Computed values

We ran HSE06 ΔSCF on r²SCAN+rVV10 geometries on a surface In atom (bonded to 3 O, and to O of the adsorbate; 1.5 Å below the adsorbate-free surface's top heavy atom) beside reacted H2O (split into OH (on Ga and In) and H (on O)) on clean amorphous InGaZnO₄ surface (adsorbate coverage of 0.86 per nm²) (remark: its lab check passed, but had no case like this; one small patch, and a learned potential made the glass; its calibration, in a metal, may not carry over; other products may be lower) and found that its In 3d5/2 BE (vs. E_vac of the adsorbate-free surface, one-point calibration to experiment) is 451.33 eV.
We ran PBEsol ΔSCF on r²SCAN+rVV10 geometries on a surface In atom (bonded to 5 O; 1.5 Å below the adsorbate-free surface's top heavy atom) beside the adsorbed product of the step O-H* + HfCl4 → O-HfCl3* + HCl on In₂O₃(111) (bixbyite, hydroxylated, bridging OH: 3.4 nm⁻²) (adsorbate coverage of 0.56 per nm²) (remark: its lab check passed, but had no case like this; its calibration, in a metal, may not carry over; the product may have lower forms) and found that its In 3d5/2 BE (vs. E_vac of the adsorbate-free surface, one-point calibration to experiment) is 448.67 eV.